With HSE12s, we obtain for the (100) face of VSn2 (I4/mcm, tetragonal) (thickness t = 10.0 Å) a calculated bandgap energy of 0.00 eV.

With optB88-vdW, we obtain for a neutral C vacancy (site 4 of 5) in HfNb3WC5 (R3m) (40-atom cell) an electronic DOS in a window of about ±0.4 eV centered on the Fermi energy of 0.339 states/eV per atom.

Calculations on the (010) surface of SrY2Ni4Ga2 (C2/m) (6.1 Å film) with DFT-HSE06 yield a work function φ of 3.15 eV.

Calculations on a (10-11) film of MgZr2 (about 14 Å thick, with In for the outermost Mg) with DFT (LDA) yield an electronic DOS in a window of about ±0.2 eV centered on the Fermi energy of 1.076 states/eV per atom.

With DFT-HSE06, we obtain for K5LiSbAs (R3m) a ΔH_mix relative to K5LiSb2 (R-3m) and K5LiAs2 (R-3m) of 3.281 meV atom⁻¹.

With r2SCAN+SOC, we obtain for a neutral Zr-on-Pd antisite defect (ZrPd) (site 4 of 4) in Zr2Pd9Ge (P4/mmm, tetragonal) (relative to the pure elements, supercell of 24 atoms) (remark: doubtful: it includes the strain energy of another functional's geometry) an E_form of 0.33 eV.

Calculations on KMnSbI6 (P312, trigonal) with DFT-HSE06 yield an enthalpy of formation of -0.92 eV/atom.

Calculations on a Se-on-O substitution (SeO) (site 3 of 3) in Ca6O5F (C2/m, monoclinic) (1-in-15 replacement) with DFT-PBEsol yield an electronic DOS in a window of about ±0.4 eV centered on the Fermi energy of 0.204 states/eV per atom.

With DFT-HSE06, we obtain for the (100) face of Y5Bi4Se (I4/m, tetragonal) (thickness t = 9.7 Å) (remark: doubtful) an electronic DOS in a window of about ±0.2 eV centered on the Fermi energy of 0.352 states/eV per atom.

With DFT-r2SCAN, we obtain for the (110) face of Mg4GaSn5 (P4/mmm, tetragonal) (thickness t = 4.7 Å) a surface energy γ of 0.48 J m-2.

With DFT-PBEsol, we obtain for the (110) surface of SnPo (F-43m) (10.2 Å film) (remark: doubtful: the cells may differ in a second way, such as a distortion that only some of them made, so their differences needn't come from the stated change) a surface energy γ of 0.09 J m-2.

With r2SCAN+D3(BJ)-ATM, we obtain for a Sb-on-Te substitution (SbTe) in Ra2TeF2 (I4/mmm, tetragonal) (1-in-5 replacement) a net spin magnetization integrated over the cell of 1 μB and a largest single-site spin moment (m_max) of 0.587 μB.

With r2SCAN+SOC, we obtain for a neutral Hf vacancy in Hf2Zr5C7 (R-3m) (42-atom cell, from the pure elements) (remark: doubtful: it includes the strain energy of another functional's geometry) an E_form of 9.86 eV.

With DFT-HSE06, we obtain for the (100) surface of Ni3GeSe4 (I-42m) (8.1 Å film) a calculated bandgap energy of 0.00 eV.

With DFT (LDA), we obtain for a Sn-on-Si substitution (SnSi) in CaCo2SiGe (I4mm, tetragonal) (1-in-5 replacement) (remark: doubtful: it includes the strain energy of another functional's geometry) a ΔE_sub of 1.51 eV.

With DD-RSH-CAM, we obtain for a Sb-on-Te substitution (SbTe) (next to 1 Ag and 2 In) in AgIn4AlTe8 (P-42m, tetragonal) (1-in-16 replacement) a largest single-site spin moment (m_max) of 0.343 μB.